DFT results

LAK on r2SCAN geometries predicts that an O atom (bonded to 3 Ga; to 2 Ga and 1 Zn without the defect; 2.11 Å from the defect) at an O vacancy (charge +2; the missing O was bonded to 3 Ga; nearest metals Ga at 1.9 Å, Ga at 1.9 Å, Ga at 2.1 Å, Ga at 3.2 Å and Zn at 3.5 Å) in a-Ga-Zn-O (cation ratio Ga:Zn = 2:1) (remark: such values missed their lab check; a learned potential made the glass; includes a lasting rearrangement of the glass) has a ¹⁷O quadrupole coupling constant (C_Q) of 4.31 MHz.
r2SCAN with semicore states gives a Ga atom (bonded to 4 O at 1.77 to 1.87 Å) in a-In-Ga-O (cation ratio In:Ga = 1:2) (defect-free, quenched sample 7) (remark: such values missed their lab check; a learned potential made the glass; the sign means little, as η is near 1) a NQCC C_Q for Ga-71 of -21.0 MHz.
ωB97M-V/SMD//B3LYP-D4 with no outer waters predicts that [Zr(C3H3O4)(OH)(H2O)4]²⁺(aq) (pentagonal bipyramidal, singlet, ligand bound by 2 carboxyl O, protonated at carboxyl O; ligand, in any protonation state: malonate) has a highest occupied MO energy of -10.788 eV, a lowest virtual orbital energy ε_L (possibly a diffuse state) of 0.357 eV, a continuum solvation free energy ΔG_solv of -978.3 kJ mol⁻¹ and an electric dipole moment μ (centre-of-mass origin) of 21.74 D.
LDA predicts that ZrO2 (polar orthorhombic Pca2₁) doped with La on 6.25% of the cation sublattice and charge-balanced by vacancies on 1.56% of O sites ((001) film at -1% biaxial strain, one quasi-random Zr30La2O63 cell, lowest unconstrained path found for polarization reversal in 32 formula units) (remark: not checked against measurements) has an energy barrier for polarization reversal of 32.0 meV per formula unit.
B3LYP-D4/C-PCM predicts that the second intermediate in the aqueous cleavage of the Sn-O bond of SnF3-OSi(OH)3 (a cluster model of a silicate of Sn) by HCl (3 further explicit waters, etchant at 1 mol/L, its parts already together, a path on which the metal first binds the new group; at this point: with the bond whole and a new group other than water on the metal) has a tin–oxygen separation along the bond to the leaving group of 2.164 angstrom, a tin–chlorine distance in the new bond of 2.380 angstrom and an angle between the newly formed bond and the leaving-group bond of 92 degrees.
r²SCAN predicts that an O atom (bonded to 4 In; 3.18 Å from the defect) at an O vacancy (charge +2; the missing O was bonded to 1 In and 2 Zn; nearest metals In at 2.2 Å, Zn at 2.3 Å, Zn at 2.5 Å, In at 3.2 Å and In at 3.7 Å) in a-In-Zn-O (cation ratio In:Zn = 5:1) (remark: not checked against measurements; a learned potential made the glass; without the cell's charged background, about 0.2 eV higher per unit of positive charge; with the core hole its sign may differ) has an initial-state ΔBE(O 1s) vs. the O mean in the defect-free film of 0.50 eV and an initial-state ΔBE(O 1s) vs. the same atom without the defect of 0.18 eV.
HSE06 predicts that an N dangling bond (backed by three Ga) near the interface of Si3N4 on GaN(1-100) (1.1 Å into the GaN from interface 2) (remark: one site in one model) has an integrated spin density in charge state -1 of 0.00 μB, a d(N–Ga), shortest bond of the N atom, q = -1 of 1.828 angstrom and a partial charge of the nitrogen atom from intrinsic atomic orbitals, charge state -1 of -0.94 e.
optB88-vdW//rev-vdW-DF2 gives Ir(acac)3* → Ir(acac)2* + acac* on H-precovered Ir(211) (5.5 H/nm²) (1.82 nm² cell, acac: acetylacetonate) (remark: the same calculation in rev-vdW-DF2 missed its lab check on clean surfaces' barriers; DFT didn't follow the whole path) a forward barrier E_a,fwd, referenced to the adsorbed reactant of 1.21 eV.
RPBE//r2SCAN+rVV10 predicts that the reaction N2H4(g) → N2H3* + H* (dissociative adsorption; N2H3 goes to the Al adatom and H to the N rest atom) at an adatom and the nearest rest atom (bare Al and bare N) on clean AlN(000-1)-(2×2) with Al adatoms (1.00 nm² cell) (remark: r2SCAN+rVV10 missed its lab check on barriers) has a barrier height referenced to the adsorbed state of 0.56 eV, an apparent barrier referenced to separated reactants of -0.98 eV and a barrier for the reverse reaction of 1.62 eV.
RPBE ΔSCF on r2SCAN+rVV10 geometries predicts that a Cl atom (bonded to Ta) of intact adsorbed TaCl5 on bare Mo(110) (coverage 0.89 per nm²) (remark: not checked against measurements; at best metastable, as a reacted form is lower; a charge-transfer final state, so the main line may lie higher) has a ΔE_B(Cl 2p3/2) + Φ(adsorbate-free surface), relative to the average over 5 Cl bonded to Ta in gaseous TaCl5 of -3.87 eV.
PBEsol ΔSCF on r2SCAN+rVV10 geometries gives an F atom (bonded to C, and to Hf of the surface) of intact adsorbed hexafluorobutadiene on monoclinic HfO2 (-111) surface after fluorination (18.3 × 10¹⁴ F atoms/cm²) (coverage 0.76 per nm²) (remark: its lab check passed, but had no case like this; the surface is metastable, as it has a lower form) a F 1s core ionization energy (relative to the vacuum level of the surface with no adsorbate, calibrated using one experimental peak) of 693.35 eV.
HISS + one-dimensional multiphonon theory with HSE06 coupling predicts that the Mg_Hf–V_O center in ordered Hf0.5Zr0.5O2 in Pc, No. 7 (on the O site with 2 Hf + 2 Zr neighbours at a mean 2.19 Å, net spin 1 μB at charge -1 and 0 μB at charge -2, in a metastable form at charge -1) (remark: depends on where the coupling is taken; such values missed their lab check badly, and real capture can be far faster) has a direct multiphonon electron capture cross-section at 300 K, charge state -1 of 1.2e-17 cm².
r2SCAN + transition-state theory with a kT/h prefactor predicts that a Si dangling bond (backed by three Si) near the interface of HfSiO4 on Si(001) (0.6 Å into the Si from interface 1, the upper (001) face of Si against HfSiO4, total charge +1, reaction: Si-H → bare Si + H in a nearby bond) (remark: one path at one site in one model; the same calculation in HSE06 missed its lab check) has a log10(k_rev/s⁻¹) with zero-point energy correction at 125 °C of 2.6 and a log10(k_rev/s⁻¹) with zero-point energy correction at 400 °C of 7.0.
RPBE gives the In_Ge–Si_Ge center in diamond-cubic Ge (at the measured lattice, charge -1, C3v symmetry, local vibrational mode: the 2nd highest of 2, mainly a stretch of In-Si) an ω_harm (64-site cell, 1 k-point) of 363 cm-1.
PBEsol (partly with r2SCAN force constants) + T-matrix predicts that Cd on C's site in 3C-SiC in F-43m (charge +1, 3 unpaired electrons) (remark: not checked against measurements; the defect's scattering is probably a little low; a charged defect's resonance can depend on the cell's size; leaves out scattering by the defect's spin or reorientation; from a small supercell, whose images affect the defect strongly) has a lowest phonon resonance frequency (sharp or broad resonance) in the scattering phase shifts of 2.1 THz.
harmonic transition-state theory on rev-vdW-DF2 gives the reaction Rh(acac)(CO)2* → Rh(CO)2* + acac* on Rh(111) precovered with 5.1 C2H5 per nm² (1.57 nm² cell, acac: acetylacetonate) (remark: this method missed its lab check on clean surfaces' barriers; the barrier may be too high, as the path starts above the reactants' lowest state; a lower path may have been missed; may be too fast, as any rise to the separated fragments isn't counted) a base-10 logarithm of the forward reaction rate constant in s⁻¹ at 200 °C of -11.5, a base-10 logarithm of the forward reaction rate constant in s⁻¹ at 300 °C of -7.4, a base-10 logarithm of the forward reaction rate constant in s⁻¹ at 400 °C of -4.5 and a log10 of the reactive sticking probability at 300 °C, assuming no blocking by the layer of -12.9.